DFT results

Formula; Symmetry; Case; Theory; Result
Co7Ti3; No. 12; -; LDA (VWN); mean density of states in a window of roughly ±0.2 eV centred on EF 1.150 states/eV per atom
ScAsTe; P4/nmm; -; HISS; mean density of states in a window of roughly ±0.2 eV centred on EF 0.299 states/eV per atom
TiIrCoCu; F-43m; -; WC; "mean density of states in a window of roughly ±0.2 eV centred on EF 1.187 states/eV per atom; average Fermi velocity 2.082 10⁵ m/s; maximum local spin moment 0.463 μB"
CaGe4LaRh4; No. 123; -; WC; mean density of states in a window of roughly ±0.2 eV centred on EF 0.450 states/eV per atom
Hf4Mn5Y; No. 123; -; DFT (PBEsol); "mean density of states in a window of roughly ±0.2 eV centred on EF 1.180 states/eV per atom; spin polarization around the Fermi energy -69.20 %; maximum local spin moment 1.556 μB"
Co2ErZr; No. 225; ε_biax = +1.5% in the (110) plane; HISS; "mean density of states in a window of roughly ±0.2 eV centred on EF 0.350 states/eV per atom; spin polarization around the Fermi energy 38.12 %; maximum local spin moment 2.736 μB"
SnTi3; No. 221; strained +3.38% in shear between [110] and [001]; hybrid DFT (HSE06); "mean density of states in a window of roughly ±0.2 eV centred on EF 0.844 states/eV per atom; strain energy 6.762 meV per atom; shear stress σs 3.539 GPa"
CdSSn; No. 156; -; DFT-LDA; "mean density of states in a window of roughly ±0.2 eV centred on EF 0.326 states/eV per atom; average Fermi velocity 7.272 10⁵ m/s"
BaCo2Ge; P63/mmc; -; PBEsol+SOC; "mean density of states in a window of roughly ±0.2 eV centred on EF 1.158 states/eV per atom; maximum local spin moment 1.328 μB; maximum magnitude of the site-projected orbital moment 0.056 μB"
Al2CGa; No. 166; -; DFT-LDA; mean density of states in a window of roughly ±0.2 eV centred on EF 0.123 states/eV per atom
AuTa4; No. 69; ε_biax = +1.6% in the (001) plane; optB88-vdW; mean density of states in a window of roughly ±0.2 eV centred on EF 0.934 states/eV per atom
CoPtNiSi3; Pmm2; -2.4% uniaxial strain along [100]; DFT (PBEsol); "mean density of states in a window of roughly ±0.2 eV centred on EF 0.549 states/eV per atom; strain energy 1.058 meV per atom; σ_uniaxial (tensile > 0) -0.972 GPa"
infinite-layer LaNiO2; -; -; mBEEF; "mean density of states in a window of roughly ±0.2 eV centred on EF 0.107 states/eV per atom; spin polarization around the Fermi energy 62.28 %"
AsPdSr; No. 187; same cell size and shape as BaPdAs; LDA (VWN); "mean density of states in a window of roughly ±0.2 eV centred on EF 0.509 states/eV per atom; average Fermi velocity 5.732 10⁵ m/s"
La3Cu2Zn4; C2/m; +2.4% shear strain between [100] and [010]; DFT (PBEsol); "mean density of states in a window of roughly ±0.2 eV centred on EF 0.764 states/eV per atom; strain energy 1.012 meV per atom; shear stress σs 0.641 GPa"
La3MgO; No. 221; +2% uniaxial deformation along [001], cell otherwise fixed; DFT (PBEsol); "mean density of states in a window of roughly ±0.2 eV centred on EF 0.785 states/eV per atom; strain energy 3.148 meV per atom; σ_uniaxial (tensile > 0) 1.992 GPa"
monoclinic tantalum ditelluride; No. 12; ε_biax = +3% in the (100) plane; r2SCAN+D3(BJ); "mean density of states in a window of roughly ±0.2 eV centred on EF 0.384 states/eV per atom; strain energy 9.125 meV per atom; average in-plane stress (tensile positive) 1.696 GPa"
Hf2Ti2PdCu; Cmmm; -2.4% biaxial strain in the (001) plane; DFT (PBEsol); "mean density of states in a window of roughly ±0.2 eV centred on EF 0.639 states/eV per atom; strain energy 11.79 meV per atom; average in-plane stress (tensile positive) -4.606 GPa"
MoN5Ti4; No. 139; -; SCAN+rVV10; mean density of states in a window of roughly ±0.2 eV centred on EF 0.423 states/eV per atom
Li2MgSn; No. 216; -; DFT (PBEsol); "mean density of states in a window of roughly ±0.2 eV centred on EF 0.079 states/eV per atom; G_VRH 26.81 GPa; VRH-averaged elastic modulus E 65.20 GPa; elastic constant C11 52.75 GPa; elastic constant C12 31.04 GPa; elastic constant C44 48.29 GPa"
1T-palladium diselenide; No. 164; +2.4% uniaxial deformation along [0001], cell otherwise fixed; DFT (PBEsol); "mean density of states in a window of roughly ±0.2 eV centred on EF 0.410 states/eV per atom; average Fermi velocity 5.626 10⁵ m/s; strain energy 2.508 meV per atom; σ_uniaxial (tensile > 0) 1.756 GPa"
AuHf5; No. 12; same cell size and shape as Nb5Au; DFT (r2SCAN); mean density of states in a window of roughly ±0.2 eV centred on EF 1.100 states/eV per atom
Ag2BRh4Sc2; No. 139; same cell size and shape as Sc2Rh4Cu2B; hybrid DFT (HSE06); mean density of states in a window of roughly ±0.2 eV centred on EF 0.187 states/eV per atom
A15 V3Au; Pm-3n; -0.75% biaxial strain in the (111) plane; DFT (PBEsol); "mean density of states in a window of roughly ±0.2 eV centred on EF 1.737 states/eV per atom; strain energy 1.033 meV per atom; average in-plane stress (tensile positive) -1.742 GPa"
RhZr8; No. 139; same cell size and shape as Nb8Rh; DFT (r2SCAN); mean density of states in a window of roughly ±0.2 eV centred on EF 1.129 states/eV per atom
L12 Co3Ta; -; -; vdW-DF2; "mean density of states in a window of roughly ±0.2 eV centred on EF 0.915 states/eV per atom; average Fermi velocity 2.652 10⁵ m/s"
Ag4Au3Mg2; No. 12; at 20 GPa; revTPSS; mean density of states in a window of roughly ±0.2 eV centred on EF 0.224 states/eV per atom
molybdenum diarsenide; No. 12; -; DFT-LDA; mean density of states in a window of roughly ±0.2 eV centred on EF 0.372 states/eV per atom
GePdSe4; No. 10; -; r2SCAN-L; mean density of states in a window of roughly ±0.2 eV centred on EF 0.148 states/eV per atom
SnGe; C2/m; -1.2% biaxial strain in the (010) plane; DFT (r2SCAN); mean density of states in a window of roughly ±0.2 eV centred on EF 0.390 states/eV per atom
Sc2PSe; Pmmn; +1.5% biaxial strain in the (001) plane, other dimensions held; DFT (PBEsol); "mean density of states in a window of roughly ±0.2 eV centred on EF 0.346 states/eV per atom; strain energy 6.126 meV per atom; average in-plane stress (tensile positive) 3.299 GPa"
Al5MoRh4; P4/mmm; on the lattice of Ti5MoRh4; DFT-LDA; "mean density of states in a window of roughly ±0.2 eV centred on EF 0.675 states/eV per atom; maximum local spin moment 0.000 μB; spin polarization around the Fermi energy 0.64 %"